DFT results

We ran PBEsol on HSE06 geometries on the Al vacancy adjacent to a substitutional Hf impurity at the Al site (VAl–HfAl) in α-alumina (charge -3, spin 1/2, about C1 symmetry, nucleus: O with 3 Al at 1.81 to 1.93 Å and 1 Hf at 2.15 Å, 2.15 Å from the atom with the most spin) and found that its isotropic ¹⁷O hyperfine coupling a is 4.51 MHz, its axial ¹⁷O hyperfine coupling b (A∥ = a + 2b) is -3.76 MHz, its quadrupole coupling eQVzz/h of ¹⁷O is 1.88 MHz and its net spin on the atom (in its Voronoi cell) is 0.055 electrons.
We ran r²SCAN on HSE06 geometries on interstitial H adjacent to a substitutional Ta impurity at the Hf site (H<sub>i</sub>–Ta<sub>Hf</sub>) in HZO (Pc, no. 7) (polar orthorhombic phase, Hf and Zr in alternate (001) planes, charge +1, spin 1/2, about C1 symmetry, nucleus: O with 1 Ta at 2.08 Å, 2 Zr at 2.13 to 2.26 Å and 1 Hf at 2.30 Å, 2.08 Å from the atom with the most spin) (remark: this charge is never the stable one; in a test radical the isotropic part was over 25% off the all-electron value) and found that its isotropic ¹⁷O hyperfine coupling a is -0.05 MHz and its axial ¹⁷O hyperfine coupling b (A∥ = a + 2b) is -2.22 MHz.
We ran DD-PBE0 on HSE06 geometries on a substitutional P impurity at the Ge site adjacent to a substitutional Hf impurity at the Ge site (PGe–HfGe) in alpha-quartz germanium dioxide (P3<sub>1</sub>21, no. 152) (charge 0, spin 1/2, about C1 symmetry, nucleus: O with 1 P at 1.53 Å and 1 Hf at 2.23 Å, 2.63 Å from the atom with the most spin) (remark: this charge is never the stable one) and found that its isotropic ¹⁷O hyperfine coupling a is -122 MHz, its axial ¹⁷O hyperfine coupling b (A∥ = a + 2b) is -10.2 MHz, its quadrupole coupling eQVzz/h of ¹⁷O is -4.60 MHz and its net spin on the atom (in its Voronoi cell) is 0.098 electrons.
We ran HSE on a substitutional Si impurity at the Ga site adjacent to a substitutional Li impurity at the Ga site (SiGa–LiGa) in monoclinic gallium oxide (charge 0, spin 1/2, on the Ga site with 4 O at a mean 1.84 Å and the Ga site with 4 O at a mean 1.84 Å, about C1 symmetry, nucleus: O with 2 Ga at 1.89 to 2.01 Å and 1 Li at 1.99 Å, with the most spin) and found that its isotropic ¹⁷O hyperfine coupling a is -58.1 MHz, its axial ¹⁷O hyperfine coupling b (A∥ = a + 2b) is -127 MHz, its quadrupole coupling eQVzz/h of ¹⁷O is -12.5 MHz, its field-gradient asymmetry η is 0.50, its net spin on the atom (in its Voronoi cell) is 0.837 electrons and its net s spin on the atom (in its PAW sphere) is 0.013 electrons.
When interstitial H adjacent to a substitutional W impurity at the Hf site (H<sub>i</sub>–W<sub>Hf</sub>) in monoclinic hafnium oxide (charge +1, spin 1, about C1 symmetry, nucleus: O with 1 W at 2.12 Å and 3 Hf at 2.15 to 2.27 Å, 2.12 Å from the atom with the most spin) is calculated with r²SCAN on HSE06 geometries (remark: in a test radical the isotropic part was over 25% off the all-electron value), the isotropic ¹⁷O hyperfine coupling a is -3.85 MHz and the axial ¹⁷O hyperfine coupling b (A∥ = a + 2b) is -2.70 MHz.
When the Mg vacancy adjacent to a substitutional Na impurity at the Mg site (VMg–NaMg) in magnesium oxide (Fm-3m, no. 225) (charge 0, spin 3/2, about Cs symmetry, nucleus: O with 6 Mg at 2.07 to 2.14 Å, 5.83 Å from the atom with the most spin) is calculated with DD-PBE0 on HSE06 geometries, the isotropic ¹⁷O hyperfine coupling a is -0.96 MHz, the axial ¹⁷O hyperfine coupling b (A∥ = a + 2b) is -1.64 MHz, the quadrupole coupling eQVzz/h of ¹⁷O is -0.70 MHz and the net spin on the atom (in its Voronoi cell) is 0.026 electrons.
We ran DD-PBE0 on HSE06 geometries on P on O's site in bixbyite In2O3 (Ia-3) (charge +2, spin 1/2, about C1 symmetry, nucleus: O with 4 In at 2.13 to 2.25 Å, 2.95 Å from the atom with the most spin) (remark: this charge is never the stable one) and found that its isotropic ¹⁷O hyperfine coupling a is -13.3 MHz, its axial ¹⁷O hyperfine coupling b (A∥ = a + 2b) is -8.00 MHz, its quadrupole coupling eQVzz/h of ¹⁷O is 1.88 MHz and its net spin on the atom (in its Voronoi cell) is 0.048 electrons.
When a substitutional S impurity at the O site adjacent to a substitutional Cu impurity at the Zn site (SO–CuZn) in B4 zinc oxide (charge +1, spin 1, about Cs symmetry, nucleus: O with 4 Zn at 1.95 to 1.98 Å, 5.39 Å from the atom with the most spin) is calculated with r²SCAN on HSE06 geometries (remark: another electronic state than HSE06's; in a test radical the isotropic part was over 25% off the all-electron value), the isotropic ¹⁷O hyperfine coupling a is -2.95 MHz and the axial ¹⁷O hyperfine coupling b (A∥ = a + 2b) is -1.76 MHz.
We ran HSE on a substitutional Ta impurity at the Zr site adjacent to a substitutional Hf impurity at the Zr site (TaZr–HfZr) in monoclinic zirconia (charge 0, spin 1/2, about C1 symmetry, nucleus: O with 3 Zr at 2.17 to 2.25 Å and 1 Ta at 2.23 Å, 2.23 Å from the atom with the most spin) and found that its isotropic ¹⁷O hyperfine coupling a is 2.57 MHz, its axial ¹⁷O hyperfine coupling b (A∥ = a + 2b) is -1.68 MHz, its quadrupole coupling eQVzz/h of ¹⁷O is -1.43 MHz, its field-gradient asymmetry η is 0.28, its net spin on the atom (in its Voronoi cell) is 0.026 electrons and its net p spin on the atom (in its PAW sphere) is -0.001 electrons.
We ran DD-PBE0 on HSE06 geometries on a substitutional Cr impurity at the Ti site (CrTi) in tetragonal strontium titanate (I4/mcm, no. 140) (charge 0, spin 1, about C1 symmetry, nucleus: O with 1 Cr at 1.81 Å, 1 Ti at 2.12 Å and 2 Sr at 2.63 to 2.67 Å, 1.81 Å from the atom with the most spin) (remark: some of the distortion may be the host's own) and found that its isotropic ¹⁷O hyperfine coupling a is 2.10 MHz, its axial ¹⁷O hyperfine coupling b (A∥ = a + 2b) is -6.77 MHz and its net spin on the atom (in its Voronoi cell) is -0.002 electrons.
When a substitutional Pd impurity at the Ti site (PdTi) in rutile (titanium dioxide) (charge +1, spin 1/2, about C1 symmetry, nucleus: O with 1 Pd at 1.94 Å and 2 Ti at 2.16 to 2.19 Å, with the most spin) is calculated with HSE (remark: a lower, rearranged state exists), the isotropic ¹⁷O hyperfine coupling a is -54.0 MHz, the axial ¹⁷O hyperfine coupling b (A∥ = a + 2b) is -123 MHz, the quadrupole coupling eQVzz/h of ¹⁷O is -10.9 MHz, the field-gradient asymmetry η is 0.84, the net spin on the atom (in its Voronoi cell) is 0.831 electrons and the net s spin on the atom (in its PAW sphere) is 0.013 electrons.
When the O vacancy adjacent to a substitutional Al impurity at the Si site (VO–AlSi) in zircon-type ZrSiO<sub>4</sub> (charge +2, spin 1/2, about C1 symmetry, nucleus: O with 1 Si at 1.62 Å and 2 Zr at 2.14 to 2.28 Å, 2.61 Å from the atom with the most spin) is calculated with PBEsol on HSE06 geometries, the isotropic ¹⁷O hyperfine coupling a is -8.60 MHz, the axial ¹⁷O hyperfine coupling b (A∥ = a + 2b) is -8.74 MHz, the quadrupole coupling eQVzz/h of ¹⁷O is 2.49 MHz and the net spin on the atom (in its Voronoi cell) is 0.052 electrons.